Computed values

orthorhombic ZnSiN<sub>2</sub> (space group Pna2<sub>1</sub>, No. 33)
functional: DD-r2SCANH with spin-orbit coupling
calculated VBM–CBM gap: 5.57 eV

BaSrNbSiO<sub>6</sub> (space group F-43m, No. 216)
functional: DFT-PBEsol
cell volume per atom: 11.7 A^3/atom

Mn2Ga3 (space group P4/m)
functional: DFT-r2SCAN
largest local moment: 3.43 Bohr magnetons
spontaneous magnetization: 0.00 T
magnitude of the spin polarization at the Fermi level: 0.00 %
magnetic energy difference ΔE = E<sub>other</sub> − E<sub>FM</sub> (lowest-energy other order): -84 meV per magnetic atom

Ca2ScO3 (space group Immm), (112) surface
functional: r2SCAN+rVV10
WF: 3.19 eV

Li2BaSiS4 (space group I-42m)
functional: r2SCAN+rVV10
D<sub>calc</sub>: 2.94 g/cc
formation energy with respect to competing phases: -13 meV/atom
energy of cohesion: 4.43 eV atom⁻¹

K<sub>2</sub>CuP (space group Cmcm, No. 63), (1 0 0) surface plane
functional: DFT-r2SCAN
IP: 1.46 eV

hexagonal Y<sub>2</sub>O<sub>2</sub>S
functional: an optimally tuned hybrid (PBE-based)
tuned short-range exact-exchange mixing parameter: 33.3 %
Wannier spread Ω of the orbital used for tuning: 2.20 Å²

Mg<sub>4</sub>CdSe<sub>5</sub> (space group R3m, No. 160)
functional: DFT-r2SCAN
cell volume per atom: 26.8 A^3/atom

Fe5Pd7 (space group C2/m)
functional: DFT-PBEsol
average phonon-limited current spin polarization: 95 %
highest spin polarisation of the phonon-limited conductivity along any direction: 97 %
magnitude of the average transport spin polarization (electron–phonon scattering only): 95 %
electrical resistivity due to phonon scattering at 300 K along the least resistive direction: 2.83 μΩ·cm

Tl<sub>3</sub>VSe<sub>4</sub> (space group I-43m, No. 217)
functional: r2SCAN+rVV10
magnetic moment: 0.00 μB per atom

TmCoGe (space group Pnma)
functional: DFT-r2SCAN
shear modulus: 72 GPa
elastic modulus: 175 GPa

CdSn<sub>2</sub>As<sub>2</sub> (space group R-3m, No. 166)
functional: Eliashberg theory (on r2SCAN's linear response, with PBEsol's spin-orbit correction)
λ⟨ω²⟩ (r2SCAN, with any SOC correction): 82 meV²
α²F-weighted log-average phonon energy from r2SCAN, including any correction for SOC: 10.6 meV

Ga4GeSb2Te (space group I-42m), temperature: 600, carriers: electrons, doping: 19
functional: DFT-r2SCAN
effective energy of the polar optical phonons: 23 meV
P-wave modulus M as provided to AMSET: 98 GPa

tetragonal holmium iron silicide HoFe₂Si₂ (space group #139)
functional: DFT-r2SCAN
remark: 4f moments left out
largest local moment: 2.58 Bohr magnetons
spontaneous magnetization: 0.76 T
magnitude of the spin polarization at the Fermi level: 10 %
magnetic energy difference ΔE = E<sub>other</sub> − E<sub>FM</sub> (lowest-energy other order): 39 meV per magnetic atom

Mg<sub>3</sub>TcN<sub>4</sub> (space group P2/c, No. 13)
functional: DFT-r2SCAN
magnetic moment: 0.12 μB per atom

Mg<sub>4</sub>Zr<sub>3</sub> (space group I4/mmm, No. 139)
functional: DFT-r2SCAN
shear modulus: 34 GPa
elastic modulus: 85 GPa